r2SCAN meta-GGA gives Ag_{i} (q = 0) in Ag7CuO4 in R-3m (periodic cell with 24 atoms) a theoretical largest energy gap near the Fermi level of 0.345 eV and a theoretical E_LUMO − E_HOMO of 0.000 eV.
r2SCAN meta-GGA gives V_{N} (q = 0) (site 4 of 5) in Nb5TaZr2N5 in Pmm2 (periodic cell with 26 atoms) a mean radial displacement of the defect's first coordination shell (positive outward) of 0.004 angstrom and a largest displacement of a host atom of 0.081 angstrom.
GGA-PBEsol gives Cs2NbSbW2O12 in C2/m (remark: doubtful: the cell and its end members may not have kept one structure) an alloy formation enthalpy from the Imma parent compounds CsSbWO6 and CsNbWO6 of -3.121 meV atom⁻¹.
PET-OMAD-S (machine-learned potential) predicts that the (100) surface of NbTa in Cmmm (8.2 Å film) has an E_surf of 2.56 J m-2.